We ran r²SCAN on AgIr2O6 [P-31m] and found that its volume is 12 Å³ per atom.
We ran r²SCAN on Y3Ru [Pnma] and found that its density is 5.69 g/cm³, its energy above competing phases is -11 meV/atom, its cohesive energy is 4.96 eV/atom and its states at Fermi level is 0.65 per eV per atom.